{"compound": "molybdenum nickel silicide (MoNi₂Si₃)", "space_group": "R3m", "system": "substitutional Nb on the Mo site, site fraction 1/4", "method": "DFT (PBEsol)", "density of states within about 0.4 eV of the Fermi level [states/eV per atom]": 0.433}
{"compound": "neptunium trichloride (NpCl₃)", "space_group": "P6₃/m", "system": "(0001) slab, 8.4 Å thick layer", "method": "HSEsol", "remark": "doubtful", "calculated band gap [eV]": 3.3}
{"compound": "rhombohedral KNbO3", "space_group": "R3m", "system": "Se substituting for O, 1 in 21", "method": "r2SCAN meta-GGA", "calculated widest gap near the Fermi level [eV]": 1.893, "calculated gap between filled and empty levels [eV]": 1.893}
{"compound": "CoPtNi₃ intermetallic", "space_group": "R3m", "system": "(112̄0) slab, 5.1 Å thick layer", "method": "PET-OMat-S (machine-learned potential)", "surface energy [J/m2]": 2.3}